oxygen vacancy in amorphous mixed In–Ga oxide, metal ratio In:Ga = 1:5, averaged over samples, EF at the CBM, relative to ½O2 | HSE06 (relaxed in HSE06) (remark: a learned potential made the glass; not checked against measurements) | lowest formation energy plus long-range migration barrier (charge +2): 4.47 eV
an adlayer of SiF on Si-terminated C54-TiSi2(111), 1.36 nm² cell | optB88-vdW//rev-vdW-DF2 (remark: not checked against measurements; the surface itself rearranges) | mean formation energy per adsorbate (11.7 per nm², against HF(g), SiH4(g) and H2(g)): -1.21 eV
elementary step TiBr* → Ti* + Br* on the Al-terminated (110) surface of γ-phase TiAl | rev-vdW-DF2 (remark: this method missed its lab check) | activation barrier from the adsorbed reactant: 0.90 eV
Pt2Ca2Ge [C2/c, monoclinic], r2SCAN-relaxed structure, b < c < a | HSE06 + Boltzmann transport with a constant mean free path (remark: the same calculation in r2SCAN missed its lab check; the mean Hall coefficient's sign depends on the scattering that is assumed; so anisotropic that a polycrystal's value can lie far from the mean) | apparent carrier density from the size of the mean Hall coefficient at 295 K: 16.4 ×10²² cm⁻³ | Hall mobility at 295 K per nm of mean free path: 0.198 cm²/(V s)
monoclinic HfO2, complex formed by a missing O atom and W at the Hf position, most stable configuration of each charge state | DD-r2SCAN (remark: the supercell may bias an open shell's anisotropy; not checked against measurements) | slope of the formation energy with tensile biaxial strain in the (001) plane (charge -1, Fermi level at the valence band top): 4 meV/% | slope of the formation energy with tensile strain under uniaxial stress along [100] (charge -1, Fermi level at the valence band top): -72 meV/%
dissociative attachment of a free electron to an isolated BiO molecule producing Bi and O⁻ | PBE0-D3(BJ)//ωB97X-D3(BJ) (remark: not checked against measurements) | thermochemical threshold energy at 0 K: 2.10 eV
AlCo [Pm-3m, cubic], S interstitial migration, p(S2) = 1 bar, dilute-solution approximation, compound formation neglected | r2SCAN+rVV10 + harmonic transition-state theory on rescaled r2SCAN geometries and vibrations (remark: not checked against measurements; run without spin, though r2SCAN would give the crystal moments; the small cell strains the interstitial, raising its energy; the small cell strains the saddle, raising its energy) | log10 of the permeability in atoms/(m s) (100 °C): -62.2 | log10 of the permeability in atoms/(m s) (400 °C): -26.7 | log10 of the permeability in atoms/(m s) (800 °C): -10.2
SiClF_ads → SiCl_ads + F_ads on silicon-terminated TaSi2(10-12) | r2SCAN+rVV10//rev-vdW-DF2 (remark: the same calculation in rev-vdW-DF2 missed its lab check; the surface itself rearranges) | activation barrier from the adsorbed reactant: 0.41 eV
amorphous InGaZnO4 (cooled at 270 K/ps), Zn atom (bonded to 5 O at 2.00 to 2.43 Å), defect-free, quenched sample 6 | r²SCAN (remark: such values missed their lab check; a learned potential made the glass) | quadrupole coupling C_Q of ⁶⁷Zn: 21.2 MHz | field-gradient asymmetry η: 0.80
the reaction cyclo[C(CH2CH3)(SiCl3)CHCHCHCH]* → cyclo[C(CH2CH3)(SiCl2)CHCHCHCH]* + Cl* on Si-terminated NiSi2(111) | harmonic transition-state theory on optB88-vdW//rev-vdW-DF2 (remark: the same calculation in rev-vdW-DF2 missed its lab check on barriers) | log10 of the forward rate constant in s⁻¹ (200 °C): 0.3 | log10 of the forward rate constant in s⁻¹ (300 °C): 2.6 | log10 of the forward rate constant in s⁻¹ (400 °C): 4.2 | log10 of the backward rate constant in s⁻¹ (300 °C, per site at unit coverages): -4.8 | log10 of the reaction probability per collision from the gas (300 °C): -7.7
H interstitial in a Ti3AlC(001)/monoclinic HfO2(001)/Ti3AlC(001) stack, in monoclinic HfO2, 5.4 Å from the outermost electrode plane at interface 1, 7.5×10¹³ cm⁻² | LAK (remark: one site in one model; far spins add noise; only one void was searched; not checked against measurements) | formation energy at the electrode's Fermi level (against H2 molecules): -0.01 eV
a free-standing (001) film of 2 cation layers cut from polar orthorhombic (Pca21) ZrO2, polar axis c, 1×2 cell, with 1 × (O²⁻ added on the positive face and O²⁻ taken off on the negative face) per 53 Å² cell, faces named by its polarization as cut | HSE06 on r2SCAN+rVV10 geometries (remark: not checked against measurements; the film left that phase as it relaxed, and what it became depends on the search) | excess energy per surface area (mean of both faces, relative to the crystal): 1.211 J/m² | energy relative to the bulk monoclinic (P21/c) phase: 1071.8 meV per cation | vacuum level at the polarization's positive face minus that at its negative face: 0.27 eV